DFT results

Formula  Case  Functional  Remark  Result
S at the Σ11(113)[1-10] STGB in bcc Mo  boundary loaded with 1.01 solute atoms per nm²  GGA-PBEsol  the same calculation in r2SCAN missed its lab check  impurity segregation energy at its preferred segregation site, relative to its preferred site in bulk molybdenum (negative if bound) -2.47 eV
amorphous SiO2 with 4.1 Si-CH3 per nm²  C atom (in a molecule with no bond to the surface; bonded to 3 H and C; 1.5 Å above the adsorbate-free surface's top heavy atom) of intact adsorbed (3-aminopropyl)triethoxysilane, coverage 0.69 per nm²  HSE06 ΔSCF on r2SCAN+rVV10 geometries  not checked against measurements; one small patch, and a learned potential made the glass  core-level C 1s binding-energy shift (relative to C bonded to 3 H and C in gaseous APTES) -0.71 eV
bare (110) surface of rutile SnO2  ligand transfer O* + PF5 → O-PF4* + F*, which hands F to a top Sn atom (originally bonded to 5 O), in-plane supercell area: 1.29 nm2  RPBE//r2SCAN+rVV10  not checked against measurements; sensitive to the slab's thickness  E_ads before reaction (negative = bound) -0.37 eV; energy of the product relative to the separated reactants -0.56 eV
hydroxylated m-HfO2(-111) surface (OH coverage: 2.3 nm⁻² terminal, 2.3 nm⁻² bridging)  gain peak (mostly the O-H stretch of hydrogen-bonded OH bonded to two Hf; the higher in wavenumber of 2 such) in the infrared difference spectrum (after less before, reacting groups only, field normal to the surface, 20 cm-1 line width) of the step O-H* + Si(nPr)Cl3 → O-Si(nPr)Cl2* + HCl, slab model with a cell area of 1.3 nm²  r2SCAN+rVV10  not checked against measurements; the product may have lower forms  ΔIIR gained per cell (equal-height single line) 43 km/mol